First-principles data

compound; case; method; result
single Sb adatom on the Al(111) surface; -; r2SCAN+rVV10; "shortest interatomic distance to Al at the top of the lowest hopping barrier 2.64 Å; adatom z coordinate at the saddle point of the easiest hop, with the clean surface's topmost atom at z = 0 2.06 Å; adatom spin moment magnitude (Hirshfeld) at the lowest-barrier hopping saddle point 0.00 Bohr magnetons"
GaN; pair made of a substitutional silicon impurity at the gallium site and a nitrogen interstitial (Si_{Ga}–N_{i}), charge +1, Cs symmetry, atom: the defect's N, with 1 N, 1 Si and 1 Ga as neighbours; DFT-r2SCAN; "largest eigenvalue of the on-site force-constant matrix (all other atoms held fixed) 52.8 eV/Å²; second-largest eigenvalue of the single-atom Hessian (all other atoms frozen) 29.4 eV/Å²; minimum principal value of the onsite force-constant tensor Φ_ii (all other atoms clamped) 4.21 eV/Å²"